Q: What does RPBE//rev-vdW-DF2 give for HCOOH(ad) → HCOO(ad) + H(ad) on Cp/Mo(110) (Cp precoverage 2.3 × 10¹⁴ cm⁻²) (simulation cell of 1.75 nm² in the surface plane)?
A: The activation barrier from the adsorbed reactant is 0.53 eV and the reverse activation barrier from the separately adsorbed products is 1.72 eV.